Simulation summary

a mean-field microkinetic model on RPBE//rev-vdW-DF2 (worse than guessing on published processes) gives thermal ALD, film: Al3Ta, starting surface: Al3Ta(110), Al-terminated, pulse sequence: TaCl5, Al(CH3)3 (doses: 10 Pa for 2 s then 100 Pa for 10 s, with 5 s purges) (remark: this model missed its lab check; saturation is unsure, as dense layers rebuild the surface; growth, off the film's composition; the amount may depend on the film's assumed reach; the co-reactant alone keeps depositing its own metal) a net Al growth per cycle (300 °C) of 0.24 atoms/nm² and a net Ta growth per cycle (300 °C) of 0.66 atoms/nm².

a mean-field microkinetic model on r2SCAN+rVV10//rev-vdW-DF2 (worse than guessing on published processes) gives thermal ALD of CoAl on Al/Co-terminated CoAl(110) from Co(iPr-dad)2, then AlH3(N(CH3)3) (doses: 10 Pa for 2 s then 100 Pa for 10 s, with 5 s purges, iPr-dad: 1,4-diisopropyl-1,4-diazabutadiene) (remark: this model missed its lab check; the model has no sink for the precursor's carbon, so any that stays limits growth; the slab's lower magnetic state isn't used; the cycles deposit an excess of the co-reactant's metal, off the film's composition, with solid C favoured; the co-reactant alone keeps depositing its own metal) a net Al growth per cycle (300 °C) of 17000 atoms/nm², a net Co growth per cycle (300 °C) of 0.18 atoms/nm² and a net Co growth per cycle (400 °C) of 0.18 atoms/nm².

a mean-field microkinetic model on optB88-vdW//rev-vdW-DF2 (worse than guessing on published processes) gives thermal ABC-type ALD of Ni2Al3 (A = NiCl2, B = Al(CH3)3, C = H2) on Al-terminated Ni2Al3(10-11) (doses: 10 Pa for 2 s then 100 Pa for 10 s then 100 Pa for 10 s, with 5 s purges) (remark: this model missed its lab check; growth may be false or begin too cold, as the functionals may put it too far downhill; growth from the precursor alone may be false; self-limited growth, with solid C favoured; the amount may depend on the film's assumed reach; growth that counts as self-limited may still rise with the dose) a net Al growth per cycle (300 °C) of 6.0 atoms/nm², a net Ni growth per cycle (300 °C) of 5.8 atoms/nm², a net Al growth per cycle (400 °C) of 36 atoms/nm² and a net Ni growth per cycle (400 °C) of 23 atoms/nm².

a mean-field microkinetic model on r2SCAN+rVV10//rev-vdW-DF2 (worse than guessing on published processes) predicts that thermal ALD of NiAl on Al-terminated NiAl(100) from Ni(CH2CHCH2)Cp, then Al(CH3CH(CH2)CH3)3 (doses: 10 Pa for 2 s then 100 Pa for 10 s, with 5 s purges) (remark: this model missed its lab check; growth from the precursor alone may be false; the precursor already loosens a ligand as it lands; the model has no sink for the precursor's carbon, so any that stays limits growth; no growth of NiAl, with solid C favoured; that may be false, as this functional puts deposition too far uphill; the co-reactant alone keeps depositing its own metal; not yet steady) has a net Al growth per cycle (200 °C) of 0.00 atoms/nm² and a net Ni growth per cycle (200 °C) of 0.010 atoms/nm².

a mean-field microkinetic model on rev-vdW-DF2 (worse than guessing on published processes) gives thermal ALD of ZrAl3 on Al-terminated D023-ZrAl3(110) from ZrCpCl3, then AlI3, then H2 (doses: 10 Pa for 2 s then 100 Pa for 10 s then 100 Pa for 10 s, with 5 s purges) (remark: this model missed its lab check; the model has no sink for the precursor's carbon, so any that stays limits growth; saturation is unsure, as dense layers rebuild the surface; no growth of ZrAl3, with solid ZrC favoured; that may be false, as this functional puts deposition too far uphill) a net Al growth per cycle (200 °C) of -0.0092 atoms/nm² and a net Zr growth per cycle (200 °C) of -0.0064 atoms/nm².

a mean-field microkinetic model on r2SCAN+rVV10//rev-vdW-DF2 (worse than guessing on published processes) gives thermal ALD of CuAl on Al/Cu-terminated η2-CuAl(001) (axes b < c < a) from Cu(hfac)(vtms), then AlH3(N(CH3)3) (doses: 10 Pa for 2 s then 100 Pa for 10 s, with 5 s purges, hfac: hexafluoroacetylacetonate, vtms: vinyltrimethylsilane, SiC5H12) (remark: this model missed its lab check; the precursor already loosens a ligand as it lands; the model has no sink for the precursor's carbon, so any that stays limits growth; some by-products' volatility is assumed; saturation is unsure, as dense layers rebuild the surface; the cycles deposit an excess of the co-reactant's metal, with solid Al2O3 favoured; the co-reactant alone keeps depositing its own metal) a net Al growth per cycle (200 °C) of 920 atoms/nm², a net Cu growth per cycle (200 °C) of 0.00 atoms/nm², a net Al growth per cycle (300 °C) of 68000 atoms/nm² and a net Cu growth per cycle (300 °C) of 0.014 atoms/nm².

a mean-field microkinetic model on RPBE//rev-vdW-DF2 (worse than guessing on published processes) predicts that thermal ALD, film: RuAl, starting surface: RuAl(100), Al-terminated, pulse sequence: RuH2(PF3)4, Al(CH3)3 (doses: 10 Pa for 2 s then 100 Pa for 10 s, with 5 s purges) (remark: this model missed its lab check; growth from the precursor alone may be false; no growth of RuAl; that may be false, as this functional puts deposition too far uphill; the co-reactant alone keeps depositing its own metal; not yet steady) has a net Al growth per cycle (400 °C) of 0.12 atoms/nm².

a mean-field microkinetic model on r2SCAN+rVV10//rev-vdW-DF2 (worse than guessing on published processes) gives thermal ALD of CuAl2 on Al/Cu-terminated θ-CuAl2(101) from Cu(dmap)2, then Al(CH3)2Cl, then H2 (doses: 10 Pa for 2 s then 100 Pa for 10 s then 100 Pa for 10 s, with 5 s purges, dmap: 1-dimethylamino-2-propoxide) (remark: this model missed its lab check; the precursor already loosens a ligand as it lands; the model has no sink for the precursor's carbon, so any that stays limits growth; saturation is unsure, as dense layers rebuild the surface; growth, off the film's composition, with solid Al2O3 favoured; the co-reactant alone keeps depositing its own metal; not yet steady) a net Al growth per cycle (200 °C) of 0.018 atoms/nm² and a net Cu growth per cycle (200 °C) of 0.32 atoms/nm².